First-principles data

Ni2LaSbAs in P4/nmm, tetragonal, (102) slab, treated as non-magnetic by r2SCAN meta-GGA -> work function 3.93 eV
TiHf5N5 in C2/m, monoclinic, (101) slab by r2SCAN meta-GGA -> work function 2.68 eV
In2Ni9Gd in P4/mbm, tetragonal, (001) slab by r2SCAN meta-GGA -> work function 3.74 eV
RuNbTa2 in Fm-3m, cubic, (211) slab by r2SCAN meta-GGA -> work function 3.92 eV
Ho5Os2Te2 in Cmce, (100) surface by r2SCAN meta-GGA -> work function 3.80 eV
Pd6ZrMg5 in Immm, orthorhombic, (123) slab by r2SCAN meta-GGA -> work function 4.09 eV
Ru4TaHf3 in P4/mmm, tetragonal, (118) slab by r2SCAN meta-GGA -> work function 3.67 eV
AlZn2Ti2 in Cmmm, orthorhombic, (150) slab by r2SCAN meta-GGA -> work function 4.45 eV